First-principles data

Q: What does HSE06 give for a (010)-oriented surface of Sc2Fe2CSn2 (C2/m) (thickness t = 8.4 Å)?
A: The calculated E_g is 0.0 eV.

Q: What does PBEsol give for the (110) surface of VMnRuCo (F-43m) (8.2 Å film) (remark: doubtful)?
A: The E_surf is 2.7 J m⁻².

Q: What does HSE12s give for a neutral native copper interstitial (Cu_i) in Ca6Au5Cu (Cmmm) (cell size N_atoms = 36)?
A: The N(E) within ~0.4 eV of E_F is 0.557 states/eV per atom.

Task: estimate the MACE-MPA-0 (machine-learned potential) result for titanium at the chromium position (Ti_Cr) (next to 8 Au and 4 Cr) in Cr3Au5 (Cmmm) (1/12 substitution) (remark: not the ground state).
Answer: substitution energy -1.5 eV

Task: estimate the HSE06 result for the (110) surface of InMnI3 (C2/m) (8.5 Å film) (remark: not the ground state).
Answer: conduction band minimum below the vacuum level 3.5 eV

As measured, undoped Zn2SiO4 (willemite, R-3) has a band gap of 5.4 eV.
Task: estimate the HSE06 result for indium at the zinc position (In_Zn) (site 2 of 3) in wadsleyite-type zinc silicate (1/8 substitution).
Answer: calculated largest energy gap near the Fermi level 3.384 eV and calculated highest occupied to lowest unoccupied eigenvalue gap 0.000 eV

Q: What does PBEsol give for the (001) surface of SrY2Ni4Ga2 (C2/m) (7.8 Å film) (remark: doubtful)?
A: The N(E) within ~0.2 eV of E_F is 0.643 states/eV per atom.

Task: estimate the LDA result for a neutral iridium vacancy (V_Ir) in CaRuIrSi2 (I-4m2) (cell size N_atoms = 25).
Answer: N(E) within ~0.4 eV of E_F 0.490 states/eV per atom

Q: What does B3LYP give for a neutral fluorine vacancy (V_F) in Rb2OsF2Cl4 (C2/m) (cell size N_atoms = 36)?
A: The calculated largest energy gap near the Fermi level is 1.696 eV, the calculated highest occupied to lowest unoccupied eigenvalue gap is 1.696 eV, the net spin magnetization integrated over the cell is 7 μB and the highest spin moment of any atom is 1.153 μB.

Q: What does HSE06 give for V7Mo (R-3m) (remark: doubtful: it relaxed to a cell whose proportions differ from the given one's by over 8%)?
A: The N(E) within ~0.4 eV of E_F is 0.981 states/eV per atom.

Q: What does r²SCAN give for a (100)-oriented surface of PbCdZn2Se4 (I-4) (thickness t = 12.2 Å) (remark: doubtful: the cells may differ in a second way, such as a distortion that only some of them made, so their differences needn't come from the stated change)?
A: The E_surf is 0.6 J m⁻².

Task: estimate the LDA result for a slab cut parallel to the (10-10) plane of BaSr2Au6 (thickness ≈ 7 Å, indexed as {11-20} in the underlying hexagonal cell, Pt substituted for the outermost Au).
Answer: N(E) within ~0.2 eV of E_F 0.795 states/eV per atom

Q: What does optPBE-vdW give for the (100) surface of Co2Cu5 (C2/m) (12.3 Å film) (remark: doubtful: it includes the strain energy of another functional's geometry)?
A: The E_surf is 1.8 J m⁻².

Task: estimate the HSE06 result for BaMg2AgZn (I4mm).
Answer: N(E) within ~0.4 eV of E_F 0.575 states/eV per atom

Q: What does EAM (force field) give for Co4PtNi (P6/mmm) (remark: without LO-TO splitting)?
A: The highest Γ-point phonon frequency is 316 cm^-1.

Task: estimate the PET-OMat-S (machine-learned potential) result for TaNiCu (P-6m2).
Answer: arithmetic mean of the Voigt and Reuss shear moduli 75.10 GPa, E_Hill 198.9 GPa, elastic stiffness coefficient c11 326.7 GPa, elastic stiffness coefficient c12 156.1 GPa, elastic stiffness coefficient c13 85.82 GPa and elastic stiffness coefficient c33 391.9 GPa

Task: estimate the r²SCAN result for a (11-20) film of Ti2SnN (about 8 Å thick (on the ordered crystal's own axes), with Si for the outermost Sn).
Answer: N(E) within ~0.2 eV of E_F 0.548 states/eV per atom, degree of spin polarisation around E_F -0.08 % and highest spin moment of any atom 0.289 μB

Q: What does PBEsol give for a (10-11)-oriented surface of Sc6TaO12 (R-3) (thickness t = 11.8 Å) (remark: doubtful: the cells may differ in a second way, such as a distortion that only some of them made, so their differences needn't come from the stated change)?
A: The E_surf is 1.2 J m⁻².

Q: What does WC give for a (0001)-oriented surface of Rh3Ga2Al2 (R-3m) (thickness t = 13.5 Å)?
A: The N(E) within ~0.2 eV of E_F is 0.502 states/eV per atom.

Q: What does PBEsol give for Rb2MgFeH6 (P-3m1)?
A: The elastic stiffness coefficient c33 is 114.0 GPa, the elastic stiffness coefficient c44 is 6.43 GPa, the Poisson's ratio from the Hill-averaged bulk and shear moduli is 0.242, the polycrystalline longitudinal sound velocity is 3.693 km/s, the transverse acoustic velocity v_T in polycrystalline form is 2.154 km/s and the Debye temperature derived from elastic moduli is 290.3 K.

Q: What does B1WC give for tin at the arsenic position (Sn_As) in strontium arsenide (Sr3As2) (C2/m) (1/14 substitution)?
A: The calculated largest energy gap near the Fermi level is 0.501 eV, the calculated highest occupied to lowest unoccupied eigenvalue gap is 0.501 eV, the net spin magnetization integrated over the cell is 1 μB and the highest spin moment of any atom is 0.464 μB.

Task: estimate the r2SCAN+SOC result for a neutral Au vacancy in AuCu3Zn4 (P4/mmm) (32-atom cell).
Answer: N(E) within ~0.4 eV of E_F 0.251 states/eV per atom

Task: estimate the r²SCAN result for Ba2Au4Ga3Sb (P-4m2).
Answer: a 4.775 Å and c 10.47 Å

Task: estimate the AM05 result for Nb2PtRh5 (P4/mmm) (distant pair) (remark: doubtful: it includes the strain energy of another functional's geometry).
Answer: pair interaction energy E_int (negative values indicate attraction) 0.081 eV